(H₃O)Cl·2H₂O [Cc] | r2SCAN+rVV10 | computed min. direct gap: 5.81 eV
farringtonite-type cobaltous phosphate | r2SCAN+U | computed min. direct gap: 3.61 eV
BaGd2Sc2O7 [P42/mnm] | r2SCAN meta-GGA | computed min. direct gap: 4.17 eV
CsSn₂Cl₅ [I4/mcm] | r2SCAN+rVV10 | computed min. direct gap: 3.38 eV | computed band gap including spin-orbit coupling: 3.21 eV
MgZnSe₂ [R3m] | r2SCAN+rVV10 | computed min. direct gap: 2.23 eV
Bi₂InS₄Cl [C2/m] | r2SCAN+rVV10 | computed min. direct gap: 2.00 eV | computed band gap including spin-orbit coupling: 1.72 eV
AsP5 [Cm] | r2SCAN+rVV10 | computed min. direct gap: 0.39 eV
CuFeO(PO₄) [Pnma] | r2SCAN+U | computed min. direct gap: 1.53 eV
Sr₄CoTiO₈ [Cmmm] | r2SCAN+U | computed min. direct gap: 1.56 eV
CdV₃O₇ [Pnma] | r2SCAN+U | computed min. direct gap: 1.89 eV
Mn5CrO8 [C2/m] | r2SCAN+U | computed min. direct gap: 1.21 eV
AgBSe₂ [I-42d] | r2SCAN meta-GGA | computed min. direct gap: 2.14 eV